Calculated properties

Within HSE06 hybrid DFT, the (102) face of orthorhombic BiInS$_{3}$ (space group No. 62) (terminated by S over Bi, from the bulk band edges) is found to have a VBM depth below vacuum of 6.4 eV.
Within DD-RSH-CAM, Bi on Ba's site in Ba2BiSbO6 (space group C2/m) (remark: further charges may be stable) is found to have a (0/+1) donor level above the valence band of 2.86 eV and a (0/+1) donor level below the conduction band of 0.62 eV.